Simulation summary

CuNiCoTi (space group F-43m, cubic), rhodium atom occupying a nickel lattice site (Rh_Ni), site fraction 1/8 / mBEEF / DOS near E_F (about ±0.4 eV): 0.451 states/eV per atom
CaLa2Zn (space group Immm), neutral Ca-on-La antisite, 36-atom cell, from the pure elements / DFT (r2SCAN) / E_form: 0.31 eV
CoPtNi3Cu2Al7 (space group Amm2) / DFT (PBEsol) / heat of formation: -0.58 eV/atom
CdHgZnS3 (space group Pmm2), neutral Cd-on-Zn antisite (site 1 of 2), 24-atom cell, from the pure elements / hybrid DFT (HSE06) (remark: doubtful: it includes the strain energy of another functional's geometry) / E_form: 0.45 eV
SrPd2As3P (space group Imm2) / MACE-MPA-0 (machine-learned potential) / V/N: 22.9 Å³ per atom
Mg3Ga2Si3N8 (space group P-4), neutral Mg-on-Ga antisite (site 2 of 2), 32-atom cell, from the pure elements / PET-OMat-S (machine-learned potential) / E_form: -0.27 eV
Ca5InGa2 (space group Fmmm), neutral Ca vacancy (14-fold site), 32-atom cell, from the pure elements / DFT (PBEsol) / E_form: 1.60 eV
SnW2TaS8 (space group P3m1, trigonal), neutral tantalum-on-tungsten antisite defect (Ta_W) (site 2 of 2), simulation box of 36 atoms / optB88-vdW / DOS near E_F (about ±0.4 eV): 0.299 states/eV per atom
Fe5As (space group Cmmm), (010) surface, 5.9 Å film / BEEF-vdW / vacuum work function: 5.28 eV
SrAg6Zn6 (space group C2/m) / SOGGA / DOS near E_F (about ±0.4 eV): 0.328 states/eV per atom
titanium disulfide (space group I4_1/amd, tetragonal), phosphorus atom occupying a sulfur lattice site (P_S), site fraction 1/32 / DFT (PBEsol) / substitution energy: 2.17 eV
hafnium(IV) nitride (space group C2/m, monoclinic) / DFT (r2SCAN) / heat of formation: -1.87 eV/atom
InZnSr4 (110) surface (space group P4/mmm, tetragonal), thickness t = 5.6 Å / SOGGA / vacuum work function: 2.64 eV
IrMn2Hf3 (space group P4/mmm, tetragonal) / DFT (LDA) / theoretical electronic band gap: 0.00 eV
V5Mo7 (space group C2/m) / DFT (r2SCAN) / V/N: 14.6 Å³ per atom
Mn2La2CGe2 (010) surface (space group C2/m, monoclinic), thickness t = 4.1 Å / hybrid DFT (HSE06) / magnetization M: 1.10 μ_B/atom
Rh7Sc3P4 (space group C2/m, monoclinic), neutral rhodium vacancy defect (Vac_Rh) (site 2 of 4), 28-site supercell, all Δμ = 0 relative to the elemental phases / DFT (PBEsol) / E_form: 1.94 eV
NbCoAl5 (space group P4/mmm), Ir substituting for Co, 1 in 4 / hybrid DFT (HSE06) / substitution energy: -1.59 eV
NbRhO4 (010) surface (space group P2/c, monoclinic), thickness t = 11.4 Å / HISS / theoretical smallest direct gap: 3.415 eV
MoTa2Si2C5 (space group P3m1, trigonal), boron atom occupying a silicon lattice site (B_Si) (site 1 of 2), site fraction 1/8 / r2SCAN-L (remark: doubtful: it includes the strain energy of another functional's geometry) / substitution energy: 1.77 eV
MoYN3 (100) surface (space group Ama2, orthorhombic), thickness t = 3.7 Å / hybrid DFT (HSE06) / mean distance to the closest neighbouring atom: 1.879 Å / z_max − z_min of the slab's atomic positions: 2.305 Å / smallest interatomic separation: 1.790 Å
IrPt7Ni2 (space group Cm) / SOGGA / magnetization M: 0.22 μ_B/atom
BiCuO3 (001) surface (space group P2_1/c, monoclinic), thickness t = 16.7 Å / HISS / valence band maximum below the vacuum level: 6.72 eV
WMnGa2O8 (space group Cmmm, orthorhombic), mercury atom occupying a gallium lattice site (Hg_Ga), site fraction 1/8 / r2SCAN+rVV10 / largest local spin magnetic moment μ_spin: 2.578 μB